Simulation summary

crystal; space group; system; theory; remark; result
Mn5Si3-type Y5Si3; -; O_i; r²SCAN; -; "O binding energy (one added atom) 6.23 eV; relaxation volume of one O interstitial -7.8 Å³; change in total magnetization of the cell upon insertion of one O atom 0.00 μ_B"
ScTi2N; Cmmm, orthorhombic; O_i; r²SCAN; -; "O binding energy (one added atom) 5.61 eV; relaxation volume of one O interstitial 1.9 Å³; change in total magnetization of the cell upon insertion of one O atom 0.00 μ_B"
Cu3Co9O16; C222, orthorhombic; O_i; r²SCAN; -; "O binding energy (one added atom) -1.78 eV; relaxation volume of one O interstitial 9.1 Å³; change in total magnetization of the cell upon insertion of one O atom -0.02 μ_B; magnitude of ΔV on incorporation of one O atom 9.07 Å³"
Fe2CoSn; F-43m, cubic; O_i; r²SCAN; with a doubt in its output; O binding energy (one added atom) 0.42 eV
Zr5Al3N; P6_3/mcm, hexagonal; O_i; r²SCAN; -; "O binding energy (one added atom) 4.16 eV; relaxation volume of one O interstitial 4.9 Å³; change in total magnetization of the cell upon insertion of one O atom 0.00 μ_B"
Co6Al19; C2/m, monoclinic; O_i; r²SCAN; -; "O binding energy (one added atom) 3.33 eV; relaxation volume of one O interstitial 4.3 Å³; change in total magnetization of the cell upon insertion of one O atom 0.00 μ_B"
Zr4SiN2; Cmcm, orthorhombic; O_i; r²SCAN; -; "O binding energy (one added atom) 3.87 eV; relaxation volume of one O interstitial 7.3 Å³; change in total magnetization of the cell upon insertion of one O atom 0.00 μ_B"
CaAu3Ga3; P2_1/m, monoclinic; O_i; r²SCAN; with the framework broken; O binding energy (one added atom) 2.30 eV
Zr3Ni6Al2; Im-3m, cubic; O_i; r²SCAN; -; "O binding energy (one added atom) 6.01 eV; relaxation volume of one O interstitial -3.0 Å³; change in total magnetization of the cell upon insertion of one O atom 0.00 μ_B"